rev-vdW-DF2 predicts that the elementary step Mo(C6H6)2* → Mo(C6H6)* + C6H6* over Mo(321) in the presence of 10.8 preadsorbed NH species per nm² (lateral cell area: 1.67 nm²) (remark: this method missed its lab check on clean surfaces' barriers; a lower path may have been missed) has an ETS − E(gas-phase reactant) of 0.54 eV.